Computed values

Formula, Space group, Theory, Isochoric specific heat at 298 K [J/(g K)]
SrMg2(PO4)2, P-3, r²SCAN, 0.659